Calculated properties

compound & theory & remark & result \\
\hline
Al0.9375Ga0.0625As/AlAs0.625P0.375 on Al0.9375Ga0.0625As(001) & HSE06 + spin-orbit coupling & - & CBM of the second layer relative to the first layer -0.227 eV; VBM of the first layer relative to the second layer 0.149 eV; computed band gap of the first layer 1.990 eV; computed band gap of the second layer 1.911 eV \\
BaTiO3/KTaO3 on SrTiO3(001) & a dielectric-dependent hybrid + spin-orbit coupling & this method failed a lab check: barrier for electrons & CBM of the second layer relative to the first layer 0.109 eV \\